crystal  space group  theory  remark  result  lab value
rhombohedral ordered AlP0.5As0.5  R-3m, No. 166  PBE  -  second-order elastic constant C13 63.12 GPa; second-order elastic constant C33 145.3 GPa; second-order elastic constant C44 54.26 GPa  -
Cd2HgSe3  P3m1  PBEsol  doubtful  second-order elastic constant C13 36.86 GPa; second-order elastic constant C33 81.12 GPa; second-order elastic constant C44 12.72 GPa  -
rhombohedral ordered Mg0.8Cd0.2Se  R3m, No. 160  PBE  -  second-order elastic constant C13 29.76 GPa; second-order elastic constant C33 75.89 GPa; second-order elastic constant C44 13.89 GPa; polycrystalline Poisson's ratio ν (Hill average) 0.342; longitudinal wave velocity of the polycrystalline aggregate 4.269 km/s; polycrystalline transverse sound velocity 2.092 km/s  -
rhombohedral ScAlO3 (scandium aluminate)  R-3, No. 148  PBE  -  second-order elastic constant C13 112.6 GPa; second-order elastic constant C33 317.7 GPa; second-order elastic constant C44 101.0 GPa; polycrystalline Poisson's ratio ν (Hill average) 0.290; longitudinal wave velocity of the polycrystalline aggregate 9.185 km/s; polycrystalline transverse sound velocity 4.995 km/s  ScAlO3 (perovskite, Pnma): longitudinal speed of sound 10.08 km/s (isotropic aggregate value), transverse speed of sound 5.72 km/s (isotropic aggregate value)
rhombohedral Sb2STe2  R3m, No. 160  PBE+D3(BJ)  -  second-order elastic constant C13 27.79 GPa; second-order elastic constant C33 50.11 GPa; second-order elastic constant C44 35.89 GPa  -
trigonal LiSbTe2  P-3m1, No. 164  PBEsol  -  second-order elastic constant C13 21.01 GPa; second-order elastic constant C33 49.91 GPa; second-order elastic constant C44 24.31 GPa; polycrystalline Poisson's ratio ν (Hill average) 0.247; longitudinal wave velocity of the polycrystalline aggregate 3.300 km/s; polycrystalline transverse sound velocity 1.914 km/s  -
rhombohedral GaAl6N7  R3m, No. 160  PBEsol  -  second-order elastic constant C13 82.87 GPa; second-order elastic constant C33 434.3 GPa; second-order elastic constant C44 100.9 GPa; polycrystalline Poisson's ratio ν (Hill average) 0.255; hardness (Vickers, empirical estimate) 17.69 GPa  -
tetragonal ordered AlP0.2As0.8  I-4m2, No. 119  PBEsol  -  second-order elastic constant C13 56.76 GPa; second-order elastic constant C33 110.8 GPa; second-order elastic constant C44 52.69 GPa; polycrystalline Poisson's ratio ν (Hill average) 0.271; hardness (Vickers, empirical estimate) 6.141 GPa; longitudinal wave velocity of the polycrystalline aggregate 6.123 km/s  -
TaNbN2  P-6m2  PBE  -  second-order elastic constant C13 166.2 GPa; second-order elastic constant C33 632.0 GPa; second-order elastic constant C44 200.2 GPa  -
trigonal RhAsI  P3m1, No. 156  PBE+D3(BJ)  -  second-order elastic constant C13 37.23 GPa; second-order elastic constant C33 67.75 GPa; second-order elastic constant C44 12.67 GPa; polycrystalline Poisson's ratio ν (Hill average) 0.340  -
tetragonal ordered Hf0.5Ti0.5C  P4/mmm, No. 123  PBEsol  -  second-order elastic constant C13 105.6 GPa; second-order elastic constant C33 539.2 GPa; second-order elastic constant C44 167.3 GPa; polycrystalline Poisson's ratio ν (Hill average) 0.204; longitudinal wave velocity of the polycrystalline aggregate 7.296 km/s; polycrystalline transverse sound velocity 4.447 km/s  -
rhombohedral MgCdSn2O6  R3, No. 146  PBEsol  -  second-order elastic constant C13 84.45 GPa; second-order elastic constant C33 186.6 GPa; second-order elastic constant C44 48.90 GPa; polycrystalline Poisson's ratio ν (Hill average) 0.315  -
Tl3Cl2I  P-6m2  PBE  -  second-order elastic constant C13 13.53 GPa; second-order elastic constant C33 31.25 GPa; second-order elastic constant C44 6.90 GPa  -
trigonal ordered MoS1.75Se0.25  P3m1, No. 156  GFN1-xTB (tight binding)  doubtful: it relaxed to a cell whose proportions differ from the given one's by over 8%  second-order elastic constant C13 11.15 GPa; second-order elastic constant C33 78.98 GPa; second-order elastic constant C44 6.72 GPa  -
trigonal TaVC  P3m1, No. 156  PBE  -  second-order elastic constant C13 121.6 GPa; second-order elastic constant C33 448.1 GPa; second-order elastic constant C44 95.31 GPa; polycrystalline Poisson's ratio ν (Hill average) 0.277; longitudinal wave velocity of the polycrystalline aggregate 6.073 km/s; polycrystalline transverse sound velocity 3.374 km/s  -
tetragonal Cu2GaBSe4  I-4, No. 82  LDA  -  second-order elastic constant C13 74.54 GPa; second-order elastic constant C33 127.7 GPa; second-order elastic constant C44 54.12 GPa  -
trigonal Mg2CdZnO4  P3m1, No. 156  LDA  -  second-order elastic constant C13 102.3 GPa; second-order elastic constant C33 199.7 GPa; second-order elastic constant C44 30.82 GPa  -
TaMoN2  P3m1  PBEsol  -  second-order elastic constant C13 255.3 GPa; second-order elastic constant C33 531.6 GPa; second-order elastic constant C44 23.86 GPa; polycrystalline Poisson's ratio ν (Hill average) 0.404; longitudinal wave velocity of the polycrystalline aggregate 5.691 km/s; polycrystalline transverse sound velocity 2.287 km/s  -
rhombohedral ordered In0.5Ga0.5S  R3m, No. 160  PBE+D3(BJ)  -  second-order elastic constant C13 12.28 GPa; second-order elastic constant C33 38.05 GPa; second-order elastic constant C44 10.38 GPa; polycrystalline Poisson's ratio ν (Hill average) 0.255  -
tetragonal HfCo2Si  P4/mmm, No. 123  PBEsol  -  second-order elastic constant C13 149.8 GPa; second-order elastic constant C33 331.0 GPa; second-order elastic constant C44 96.25 GPa; polycrystalline Poisson's ratio ν (Hill average) 0.322; longitudinal wave velocity of the polycrystalline aggregate 5.340 km/s; polycrystalline transverse sound velocity 2.734 km/s  -
rhombohedral VCoNiSi3  R3m, No. 160  PBEsol  -  second-order elastic constant C13 110.2 GPa; second-order elastic constant C33 343.1 GPa; second-order elastic constant C44 82.79 GPa  -
hexagonal VSnH  P-6m2, No. 187  PBEsol  -  second-order elastic constant C13 112.0 GPa; second-order elastic constant C33 191.7 GPa; second-order elastic constant C44 107.0 GPa; polycrystalline Poisson's ratio ν (Hill average) 0.277; longitudinal wave velocity of the polycrystalline aggregate 5.465 km/s; polycrystalline transverse sound velocity 3.035 km/s  -
rhombohedral ordered Mg0.2Zn0.8O  R3m, No. 160  PBEsol+D3(BJ)  -  second-order elastic constant C13 105.7 GPa; second-order elastic constant C33 212.6 GPa; second-order elastic constant C44 26.86 GPa; polycrystalline Poisson's ratio ν (Hill average) 0.398  -
rhombohedral Zr3Ge3N8  R-3m, No. 166  PBEsol  -  second-order elastic constant C13 135.5 GPa; second-order elastic constant C33 371.7 GPa; second-order elastic constant C44 63.11 GPa  -
trigonal MgHgZnTe3  P3m1, No. 156  PBE  -  second-order elastic constant C13 24.03 GPa; second-order elastic constant C33 61.22 GPa; second-order elastic constant C44 11.62 GPa; polycrystalline Poisson's ratio ν (Hill average) 0.335; longitudinal wave velocity of the polycrystalline aggregate 3.194 km/s; polycrystalline transverse sound velocity 1.591 km/s  -
rhombohedral MoSeTe  R3m, No. 160  PBE+D3(BJ)  -  second-order elastic constant C13 21.44 GPa; second-order elastic constant C33 64.04 GPa; second-order elastic constant C44 27.61 GPa; polycrystalline Poisson's ratio ν (Hill average) 0.207  -
trigonal TiSiC2  P3m1, No. 156  PBEsol  -  second-order elastic constant C13 109.1 GPa; second-order elastic constant C33 364.6 GPa; second-order elastic constant C44 39.53 GPa  -
trigonal Zn3STe2  P3m1, No. 156  PBEsol  -  second-order elastic constant C13 32.82 GPa; second-order elastic constant C33 113.3 GPa; second-order elastic constant C44 21.10 GPa  -
TaNbC2  P4/mmm  r2SCAN+D3(BJ)  -  second-order elastic constant C13 112.0 GPa; second-order elastic constant C33 792.0 GPa; second-order elastic constant C44 200.7 GPa  -
Zr2PtNiSn2  R3m  PBE  -  second-order elastic constant C13 82.37 GPa; second-order elastic constant C33 219.5 GPa; second-order elastic constant C44 67.89 GPa  -
tetragonal ordered AlP0.8As0.2  I-4, No. 82  PBE  -  second-order elastic constant C13 58.82 GPa; second-order elastic constant C33 121.0 GPa; second-order elastic constant C44 58.38 GPa; polycrystalline Poisson's ratio ν (Hill average) 0.261; hardness (Vickers, empirical estimate) 6.846 GPa; longitudinal wave velocity of the polycrystalline aggregate 7.356 km/s  -
Hf3S5Se  R3  PBE+D3(BJ)  -  second-order elastic constant C13 8.37 GPa; second-order elastic constant C33 43.56 GPa; second-order elastic constant C44 12.24 GPa; polycrystalline Poisson's ratio ν (Hill average) 0.210  -